Simulation summary

Ti substituting for Al in Pt3Al in I4/mcm (1 in 8) was studied in TM, where its DOS near EF (about ±0.4 eV) equals 0.522 states/eV per atom.
Within SOGGA, a neutral Ca interstitial in Ca2CoPt3Si4 in P-4m2 (30-atom cell) is found to have a DOS near EF (about ±0.4 eV) of 0.456 states/eV per atom, a spin polarisation in the vicinity of the Fermi level of 0.13 % and a maximum spin magnetic moment on a single atom of 0.292 μB.
Within PBEsol+SOC, Pu3Al in P4mm is found to have a DOS near EF (about ±0.4 eV) of 2.361 states/eV per atom, a maximum spin magnetic moment on a single atom of 3.225 μB and a maximum magnitude of the site-projected orbital moment of 1.471 μB.
Ru_Ta in alpha-tantalum hemicarbide (1/18 substitution) was studied in r²SCAN+SOC, where its DOS near EF (about ±0.4 eV) equals 0.304 states/eV per atom.
Pd8Zn3 in C2/m, No. 12 was studied in MS-B86bl, where its DOS near EF (about ±0.4 eV) equals 0.791 states/eV per atom.
V substituting for Ti in Zr2TiSi2 in P4/mbm (1 in 6) was studied in HSEsol, where its DOS near EF (about ±0.4 eV) equals 0.610 states/eV per atom.
C_N (site 5 of 7) in Hf4Ti3N7 in R3m, No. 160 (14.3% C doping) was studied in AM05, where its DOS near EF (about ±0.4 eV) equals 0.332 states/eV per atom.
YPd2Cu in Fmmm, No. 69 was studied in DFT-r2SCAN, where its DOS near EF (about ±0.4 eV) equals 0.285 states/eV per atom.